calcium zinc cadmium silicide (Ca₄ZnCd₃Si₄) (Imm2) was studied in r2SCAN meta-GGA (remark: doubtful: the cell and its end members may not have kept one structure), where its alloy formation enthalpy from the P63/mmc parent compounds CaZnSi and CaCdSi equals 10.09 meV per atom. calcium zinc cadmium silicide (Ca₄Zn₃CdSi₄) (Imm2) was studied in r2SCAN meta-GGA (remark: doubtful: the cell and its end members may not have kept one structure), where its alloy formation enthalpy from the P63/mmc parent compounds CaZnSi and CaCdSi equals 10.89 meV per atom.